Calculated properties

Task: estimate the DFT (r2SCAN) result for an O atom (bonded to 2 Ga and 2 Zn; 2.61 Å from the defect) at interstitial H (charge +1; as a hydroxyl; nearest metals Ga at 2.3 Å, In at 2.5 Å, Ga at 2.5 Å, Zn at 2.6 Å and Ga at 2.7 Å) in amorphous InGaZnO₄ cooled from the melt at 270 K/ps (remark: such values missed their lab check; a learned potential made the glass).
Answer: C_Q(¹⁷O) -2.35 MHz and asymmetry parameter of the nuclear quadrupole interaction 0.14